[HSE06 hybrid DFT] NaZnSiO2(BO3) (I4): calculated least direct gap = 5.25 eV
[an estimate of Ce³⁺'s light (r2SCAN+U ΔSCF and a learned potential's force constants, scaled to measurement)] SrBaOCl₂ (C2/m): estimated energy of Ce³⁺'s 5d-4f emission = 2.58 eV
[r2SCAN0] GdCa₆NaF₁₆ (P6̄m2) (remark: the magnetic order is undecided): largest atomic moment = 6.91 μB, magnetisation = 0.28 T
[r2SCAN meta-GGA] HfPt6Sn (P4/mmm): adsorption energy of H by r2SCAN = -0.61 eV
[r2SCAN meta-GGA] V2B2C (R-3m): largest atomic moment = 0.39 μB, magnetisation = 0.00 T, size of the spin polarisation at Fermi level = 0.00 %, lead of parallel spins over the best other order = -6 meV per magnetic atom
[r2SCAN meta-GGA] chalcopyrite ZnSiSb₂: density = 5.10 g/cm³, energy above competing phases = 47 meV/atom, cohesive energy = 2.82 eV/atom
[r2SCAN meta-GGA] Zn₃Ru₅Mo₂ (Cmcm): shear modulus = 94 GPa, Young's modulus = 248 GPa
[HSEsol] In₁₄CuSr₈PSe₁₆S₁₆ (Pm): volume = 26.5 Å³ per atom
[DFT (PBEsol)] ZnIr₃Sc₄Ba (P4/nmm): shear modulus = 27 GPa, Young's modulus = 67 GPa
[r2SCAN+rVV10] Zn₂Pd₄CsAs₂ (P4/mmm): volume = 19.7 Å³ per atom
[r2SCAN+rVV10] NaLuP2S6 (R3), no spin: formation energy = -1.04 eV per atom
[r2SCAN meta-GGA] Lu5Si4 (Pnma): formation energy = -0.78 eV per atom
[r2SCAN meta-GGA] NbRh4Ga3 (P21/m): calculated band gap = 0.00 eV
[HSE06 hybrid DFT] RhCr₂GaO₆ (C2/c): lead of parallel spins over the best other order = -28 meV per magnetic atom
[r2SCAN meta-GGA] ordered Ni₂Ge₀.₅Si₀.₅ (Pmn2₁): formation energy = -0.39 eV per atom
[HSEsol] Bi₇Ag₈Cs₁₆IBr₄₈ (I4/m): formation energy = -1.19 eV per atom
[r2SCAN, against HSE06's band edges] GaScCu₂O₄ (C2/c), N-for-O substitution (N_O): defect's acceptor level, above the valence-band top = 0.58 eV, defect's deepest level, from the nearer band edge = 0.58 eV, peak energy of the acceptor's emission = 2.13 eV, defect's classical barrier to capture = 2.48 eV
[r2SCAN meta-GGA] NaB5C (P4mm): net magnetic moment = 0.00 μB per atom
[r2SCAN+rVV10] ReN₂H (P3m1): density = 10.09 g/cm³, cohesive energy = 5.25 eV/atom, states at Fermi level = 0.018 per eV per atom
[HSE06, as a correction to r2SCAN+rVV10] ScBiO₄ (010) (Cmmm): ionisation energy by HSE06 = 8.61 eV, electron affinity by HSE06 = 6.81 eV
[r2SCAN meta-GGA] GaAuZr (F4̄3m): density = 9.67 g/cm³, cohesive energy = 4.63 eV/atom
[r2SCAN+U+rVV10] Ni₂CsSiAsO₇ (0001) (R3̄): surface energy = 0.18 J/m²
[r2SCAN+U] Ni₅OF₈ (C2/m): largest atomic moment = 1.75 μB, magnetisation = 0.00 T, lead of parallel spins over the best other order = -27 meV per magnetic atom
[r2SCANh] ordered In₀.₅Ga₁.₅O₃ (P1̄): formation energy = -2.03 eV per atom